r2SCAN+rVV10 gives Re_3 cluster on the clean RuO2(110) surface (lowest form found, including any reaction with the surface) (remark: this method missed its lab check; it reacts with the surface, and a lower structure may well be missing; the slab's magnetism may be an artefact) an Eb/n relative to isolated adatoms (positive = attractive) of 0.24 eV, a formation energy per metal atom (reference: bulk metal) of 0.88 eV and an Eb/n relative to isolated gas-phase atoms (positive = bound) of 7.08 eV.
r2SCAN+rVV10 gives a 4-atom Mg nanocluster on Ru(0001) with O occupying 25% of the hcp hollows in a (2×2) superstructure (lowest form found, unreacted with the surface) (remark: this method missed its lab check; a larger cell may hold a lower, longer shape; rests on an intact structure that is metastable against reacting with the surface; the slab's magnetism may be an artefact) an Eb/n relative to isolated adatoms (positive = attractive) of -0.02 eV, a reaction energy for cluster(N) → cluster(N−1) + isolated adatom, all adsorbed of -0.03 eV, a formation energy per metal atom (reference: bulk metal) of -0.68 eV, an Eb/n relative to isolated gas-phase atoms (positive = bound) of 2.50 eV and a fragmentation energy, N → 2 + 2 atoms, both fragments adsorbed of -0.30 eV.